Calculated properties

At the DFT-PBEsol level, Pca2₁ Hf₀.₅Zr₀.₅O₂ with Al on 3.12% and P on 3.12% of the cation sites (zero stress, single Hf₁₅Zr₁₅AlPO₆₄ SQS, single domain, axis 1 ∥ long axis, axis 3 ∥ P (fluorite reference)) (remark: not checked against measurements) shows a piezoelectric stress constant e33 of -1.33 C/m2, a piezoelectric stress constant e31 of -1.58 C/m2, a piezoelectric stress constant e32 of -1.42 C/m2, a piezoelectric stress constant e15 of -0.28 C/m2 and a piezoelectric stress constant e24 of 0.61 C/m2.
At the DFT (LDA) level, wurtzite Zn₀.₆₇Mg₀.₃₃O doped with Sc (12.5% of cation sites), charge-compensated by cation vacancies (6.25% of cation sites) (cell and ions relaxed to zero stress, one Zn₂₃Mg₁₆Sc₆O₄₈ SQS cell, single ferroelectric domain) (remark: not checked against measurements; functionals disagree widely) shows a piezoelectric stress constant e33 of 2.78 C/m2.
According to DFT (LDA), wurtzite ZnO doped with Al (4.17% of cation sites), charge-compensated by cation vacancies (2.08% of cation sites) (cell and ions relaxed to zero stress, one Zn₄₅Al₂O₄₈ SQS cell, single ferroelectric domain) (remark: not checked against measurements) has a piezoelectric stress constant e33 of 1.35 C/m2, a piezoelectric stress constant e31 of -0.63 C/m2, a piezoelectric stress constant e15 of -0.52 C/m2 and an e31,f of -1.32 C/m2.
According to DFT-r2SCAN, Pca2₁ HfO₂ with La on 3.12% and V on 3.12% of the cation sites (zero stress, single Hf₃₀LaVO₆₄ SQS, single domain, axis 1 ∥ long axis, axis 3 ∥ P (fluorite reference)) (remark: not checked against measurements) has a piezoelectric stress constant e33 of -1.64 C/m2, a piezoelectric stress constant e31 of -2.76 C/m2, a piezoelectric stress constant e32 of -1.69 C/m2, a piezoelectric stress constant e15 of -0.56 C/m2 and a piezoelectric stress constant e24 of 0.59 C/m2.
At the r2SCAN+rVV10 level, wurtzite ZnS alloyed with Ca at 41.7% of the cation sites (cell and ions relaxed to zero stress, one Zn₂₈Ca₂₀S₄₈ SQS cell, single ferroelectric domain) (remark: not checked against measurements) shows a piezoelectric stress constant e33 of 1.22 C/m2, a piezoelectric stress constant e31 of -0.24 C/m2, a piezoelectric stress constant e15 of -0.10 C/m2 and an e31,f of -1.03 C/m2.
According to r2SCAN+rVV10, Pca2₁ Hf₀.₅Zr₀.₅O₂ with Sr on 3.12% and Ta on 6.25% of the cation sites (zero stress, single Zr₁₅Hf₁₄Ta₂SrO₆₄ SQS, single domain, axis 1 ∥ long axis, axis 3 ∥ P (fluorite reference)) (remark: not checked against measurements) has a piezoelectric stress constant e33 of -1.51 C/m2, a piezoelectric stress constant e31 of -1.73 C/m2, a piezoelectric stress constant e32 of -1.65 C/m2, a piezoelectric stress constant e15 of -0.22 C/m2 and a piezoelectric stress constant e24 of 0.75 C/m2.
At the DFT-HSE06 level, Pca2₁ ZrO₂ with Y on 6.25% and W on 3.12% of the cation sites (zero stress, single Zr₂₉Y₂WO₆₄ SQS, single domain, axis 1 ∥ long axis, axis 3 ∥ P (fluorite reference)) (remark: not checked against measurements) shows a piezoelectric stress constant e33 of -1.59 C/m2, a piezoelectric stress constant e31 of -2.49 C/m2, a piezoelectric stress constant e32 of -1.97 C/m2, a piezoelectric stress constant e15 of -0.38 C/m2 and a piezoelectric stress constant e24 of 0.61 C/m2.
According to DFT-r2SCAN, wurtzite Zn0.67Mg0.33O with S on 8.33% of the anion sites (stress-free, one quasi-random Zn32Mg16O44S4 cell, single domain) (remark: not checked against measurements) has a piezoelectric stress constant e33 of 1.31 C/m2, a piezoelectric stress constant e31 of -0.58 C/m2, a piezoelectric stress constant e15 of -0.44 C/m2 and an e31,f of -1.24 C/m2.